Task: estimate the r²SCAN result for ZrTaNbN (P2_1/m) (2:2 superlattice).
Answer: theoretical density 10.22 g/cm^3, nearest-neighbor distance averaged over all atoms 2.310 Å, a 6.637 Å, b lattice parameter 3.320 Å, c 11.19 Å and lattice parameter β (conventional cell) 90.21 °

Q: What does PBEsol give for CrFeSiGe (P4/nmm) (1 + 1 superlattice)?
A: The theoretical density is 7.441 g/cm^3, the nearest-neighbor distance averaged over all atoms is 2.439 Å, the a is 4.028 Å, the c is 5.736 Å, the Si–neighbour distance averaged over the 8 closest atoms is 2.435 Å and the Ge–neighbour distance averaged over the 8 closest atoms is 2.511 Å.